DFT results

| Formula | System | Method | Remark | Electron barrier shift (positive for an increase in effective work function) [eV] |
|---|---|---|---|---|
| interstitial O in a stack of orthorhombic Hf0.5Zr0.5O2 between TiN(111) electrodes with 5.6 more O per nm² | 2.6 Å inside the electrode from interface 1, 6.3×10¹³ per cm² | PBEsol | one site in one model; the oxide holds a little charge at the Fermi level; only its sign was checked against measurements | 0.02 |
| an O vacancy in a stack of monoclinic HfO2(001) between TiN(111) electrodes | 2.1 Å from the electrode's outer plane at interface 1, at a site bonded to 2 Hf + 1 Ti, 6.3×10¹³ per cm² | r2SCAN | one site in one model; only its sign was checked against measurements | -0.04 |
| Si on Mo's site in a stack of amorphous Al2O3 between Mo(110) electrodes | interface 1, first electrode layer from the oxide, 3 aluminum and 10 molybdenum neighbours, N = 8.9×10¹³ cm⁻² | LAK | one site in one model; includes a wider rearrangement of the stack; only its sign was checked against measurements | -0.45 |
| V_O in a TaN(001)-electrode stack of amorphous HfO2 | site in the amorphous HfO2 film with 3 Hf bonds, 3.7 Å from the electrode's outermost plane at interface 2, 8.0×10¹³ cm⁻² | r2SCAN | one site in one model; only its sign was checked against measurements | -0.02 |
| Ti_Hf in the Ti3AlC(001)/m-HfO2(001)/Ti3AlC(001) stack | interface 1, 3.0 Å from the electrode's outermost plane, site with 6 O neighbours, 7.5×10¹³ per cm² | HSE06 | one site in one model; another form of the defect shifts it differently; includes a false magnetism of the electrode; only its sign was checked against measurements | 0.20 |
| B_i in the Ru(0001)/a-SiO2/Ru(0001) stack with 1.1 excess O per nm² | separation of 1.4 Å from the electrode's top atomic plane facing interface 1, areal concentration 10.5×10¹³ cm⁻² | r2SCAN | one site in one model; only its sign was checked against measurements | -0.32 |
| interstitial O in a stack of monoclinic ZrO2(010) between TiN(001) electrodes with 5.5 more O per nm² | 1.8 Å from the electrode's outer plane at interface 2, 9.2×10¹³ per cm² | LAK | one site in one model; the defect moves or rebonds away from this site; includes a wider rearrangement of the stack; only its sign was checked against measurements | 0.06 |
| V_O in a monoclinic-HfO2(010) stack between W(110) electrodes | within the monoclinic HfO2 layer, d = 4.4 Å from the electrode's outermost plane, interface 2, 3 Hf neighbours, 9.4×10¹³ cm^-2 | r2SCAN | one site in one model; only metastable here; another form of the defect shifts it differently; only its sign was checked against measurements | -0.43 |